Simulation summary

| compound | space group | system | experiment | method | remark | result |
|---|---|---|---|---|---|---|
| orthorhombic AgNO$_{2}$ | Imm2, no. 44 | - | - | r2SCAN+rVV10 | - | pressure derivative of the band gap -106 meV/GPa; computed bandgap volume deformation potential α$_{V}$ 3.94 eV; computed rate of change of the minimum vertical gap with the natural logarithm of volume 4.36 eV; bulk modulus (K) 37.3 GPa |
| Sc5MgAl6 | Immm | - | - | r²SCAN | - | bulk modulus B 78 GPa |
| tetragonal MnPdZn$_{2}$ | I4/mmm, no. 139 | - | - | r²SCAN | - | ΔH$_{f}$ -0.37 eV/atom |
| tetragonal TaZn | P4/mmm, no. 123 | - | - | r²SCAN | - | C$_{11}$ 185 GPa; C$_{12}$ 155 GPa; C$_{13}$ 128 GPa; C$_{33}$ 227 GPa; C$_{44}$ 88.0 GPa; C$_{66}$ 100 GPa |
| tetragonal RuIr$_{8}$ | I4/mmm, no. 139 | - | - | r²SCAN | - | DOS at E$_{F}$ with SOC 0.77 per eV per atom; SOC-corrected cohesive energy 6.40 eV/atom |
| tetragonal SrRhZn$_{2}$Ga | P4/mmm, no. 123 | - | - | r²SCAN | - | average Bader volume of Sr 20.9 Å3; average Bader volume of Rh 23.1 Å3; average Bader volume of Zn 21.3 Å3; average Bader volume of Ga 23.0 Å3 |
| monoclinic Ba$_{2}$(CN$_{2}$)ICl | Cm, no. 8 | - | - | HSE | - | computed band gap 5.07 eV |
| tetragonal Sc$_{2}$CoAl$_{4}$Ge$_{2}$ | I4/mmm, no. 139 | - | - | r²SCAN | - | per-atom electron population of the occupied Ge(4s) states 1.4; Ge 4s-band center vs. E$_{F}$ (occupied states) -8.93 eV; per-atom electron population of the occupied Ge(4p) states 3.2; Ge 4p-band center vs. E$_{F}$ (occupied states) -3.17 eV |
| CoRhPt | I4mm | - | - | r²SCAN | - | unscreened free-electron (Drude) plasma energy 6.86 eV; smallest eigenvalue of the unscreened plasma frequency tensor 5.74 eV; negative of the ratio of the real to the imaginary part of the permittivity at 633 nm 0.86; solar energy absorption of an opaque layer 25 %; daylight transmittance of a 10 nm film 16 %; hyperbolic spectral bandwidth Δ(ħω) 0.00 eV |
| cubic TiPdPtCu | F$\bar{4}$3m, no. 216 | - | - | r²SCAN | - | interband ε$_{2}$ at 0.5 eV 78; interband ε$_{2}$ at 0.75 eV 61; interband ε$_{2}$ at 1 eV 16; interband ε$_{2}$ at 1.25 eV 14; interband ε$_{2}$ at 1.5 eV 20; interband ε$_{2}$ at 2 eV 21 |
| ErFe4B | P6/mmm | - | - | r²SCAN | - | ΔH$_{f}$ -0.20 eV/atom |
| tetragonal Ca$_{2}$CuFeO$_{3}$Se | P4/nmm, no. 129 | - | - | HSE | - | computed band gap 2.19 eV |
| orthorhombic Ni$_{2}$TeSe | Amm2, no. 38 | - | - | r²SCAN | - | mean Bader charge on nickel atoms 0.20 e; mean Bader charge on tellurium atoms 0.02 e; mean Bader charge on selenium atoms -0.43 e |
| orthorhombic Zr$_{2}$IrZn | Amm2, no. 38 | - | - | r²SCAN | - | hyperbolic spectral bandwidth Δ(ħω) 0.00 eV; average imaginary part of the interband relative permittivity (800–2500 nm) 51 |
| monoclinic NaPaNp$_{2}$O$_{8}$ | C2, no. 5 | - | - | r²SCAN | - | valence-band hole effective mass at an angle of 20° to the reciprocal axis a* 10 m_e; b-axis hole mass m$_{h}$,b 11 m_e; hole effective mass at 20 degrees from the crystallographic c direction 18 m_e |
| tetragonal SrRhCuSb$_{2}$ | P4/nmm, no. 129 | - | - | r²SCAN | - | per-atom electron population of the occupied Sb(5p) states 3.8; Sb 5p-band center vs. E$_{F}$ (occupied states) -3.31 eV |
| tetragonal FeOF | P4$_{2}$/m, no. 84 | - | FeOF (rutile, P42/mnm): density = 4.58 g/cm³ (X-ray density, X-ray cell) | r2SCAN+U | - | modulus of elasticity in shear 66.5 GPa; elastic modulus 173 GPa; ν 0.30; density 4.61 g/cc; bulk modulus (K) 144 GPa; elastic anisotropy (universal index) 0.97 |
| Cu2ZrGe | Cmcm | - | - | r²SCAN | - | size of the Zr NMR quadrupolar coupling C$_{Q}$ 11.2 MHz; position of the highest-frequency peak in the zirconium NQR spectrum 3.09 MHz; V$_{zz}$(Ge) 9.09 ×10²¹ V/m²; η of the EFG at Ge 0.48; size of the Ge NMR quadrupolar coupling C$_{Q}$ 43.1 MHz; position of the highest-frequency peak in the germanium NQR spectrum 7.04 MHz |
| rhombohedral Sc$_{4}$Co$_{2}$PdZn | R$\bar{3}$m, no. 166 | - | - | r²SCAN | metallic, and in good metals electrons carry most of the heat | K/G 1.85; longitudinal wave velocity 5.40 km s⁻¹; shear wave velocity 3.03 km s⁻¹; average sound velocity 3.37 km s⁻¹; Debye temperature T$_{D}$ 390 K; κ$_{min}$ 0.97 W/(m K) |
| Zr3Co2AuAl3 | P-62m | - | - | r²SCAN | - | interband ε$_{2}$ at 3 eV 15; interband ε$_{2}$ at 5 eV 9.3 |
| tetragonal Ti$_{2}$CrAu | P4/mmm, no. 123 | - | - | r²SCAN | - | interband ε$_{2}$ at 3 eV 21; interband ε$_{2}$ at 5 eV 6.6 |
| monoclinic Sc$_{2}$OI$_{3}$ | C2/m, no. 12 | - | - | r2SCAN+rVV10 shifted to the HSE06 gap | - | computed excess of the optical onset over the energy gap 0.43 eV; direct-transition absorption onset at α = 10 × 10⁴ cm⁻¹ 1.57 eV; 589 nm absorption coefficient due to k-conserving transitions 2.9 per μm; maximum theoretical PV efficiency for a 0.5-micrometer-thick absorber (direct absorption only) 17.3 % |
| tetragonal Mg$_{2}$InGa$_{9}$ | P4/mmm, no. 123 | - | - | r²SCAN | - | unscreened free-electron (Drude) plasma energy 8.84 eV; smallest eigenvalue of the unscreened plasma frequency tensor 8.22 eV; ħω of the lowest plasmon 13.32 eV; negative of the ratio of the real to the imaginary part of the permittivity at 633 nm 2.4; solar energy absorption of an opaque layer 10 %; daylight transmittance of a 10 nm film 10 % |
| orthorhombic LaSnGe | Cmcm, no. 63 | - | - | r²SCAN | - | ΔH$_{f}$ -0.73 eV/atom |
| TaNbIr6 | P4/mmm | - | - | r²SCAN | - | CIELAB lightness L* 82; a* (CIELAB colour) 0.00; b* (CIELAB color) -1; C* value in CIELAB color space 1 |
| trigonal SrNpZrO$_{6}$ | P$\bar{3}$1c, no. 163 | 237Np Mössbauer spectrum | - | r²SCAN | - | δ(Np) relative to NpAl$_{2}$ -60 mm/s |
| BiAtCl2 | C2/m | - | - | r2SCAN+rVV10 | - | nearest-neighbour bond length d(Bi–Cl) 2.72 angstrom; nearest-neighbour bond length d(Bi–At) 3.13 angstrom |
| cubic MgAu$_{7}$ | Fm$\bar{3}$m, no. 225 | - | - | r²SCAN | - | distance between nearest gold atoms 2.91 angstrom; nearest-neighbour bond length d(Mg–Au) 2.91 angstrom |
| monoclinic Pa$_{6}$C$_{5}$H | C2/m, no. 12 | - | - | r²SCAN | - | optical reflectivity R at 450 nm 46 %; optical reflectivity R at 550 nm 50 %; optical reflectivity R at 633 nm 49 %; optical reflectivity R at 650 nm 48 % |
| trigonal Rb$_{2}$GeF$_{6}$ | - | - | - | r²SCAN | - | per-atom electron population of the occupied Rb(4p) states 6.0; centroid of the occupied Rb 4p PDOS (E$_{VBM}$ = 0) -6.34 eV; per-atom electron population of the occupied Ge(4s) states 0.5; centroid of the occupied Ge 4s PDOS (E$_{VBM}$ = 0) -6.02 eV; per-atom electron population of the occupied Ge(4p) states 0.7; centroid of the occupied Ge 4p PDOS (E$_{VBM}$ = 0) -3.28 eV |
| rhombohedral La$_{2}$Rh$_{3}$Ga | R$\bar{3}$m, no. 166 | - | - | r²SCAN | - | average Bader volume of La 20.0 Å3; average Bader volume of Rh 19.9 Å3; average Bader volume of Ga 14.6 Å3 |
| rhombohedral HgTl$_{2}$Te | R$\bar{3}$m, no. 166 | - | - | r2SCAN+rVV10 | - | average Bader volume of Hg 30.6 Å3; average Bader volume of Tl 28.9 Å3; average Bader volume of Te 39.9 Å3 |